First-principles data

formula; space group; system; method; remark; smallest-magnitude principal value of the ¹⁷⁷Hf hyperfine tensor [MHz]; ¹⁷⁷Hf principal hyperfine coupling constant (middle by magnitude) [MHz]; ¹⁷⁷Hf A-tensor eigenvalue of largest magnitude [MHz]
monoclinic hafnium dioxide; P2₁/c; (Ba_{Hf} + Ba_{Hf}) complex, charge -1, spin 1/2, about C1 symmetry, nucleus: Hf with 7 O at 2.01 to 2.28 Å, 2.01 Å from the atom with the most spin; hybrid DFT (HSE06); "this charge is never the stable one; the isotropic part lacks core polarization"; -25.0; -26.0; -27.6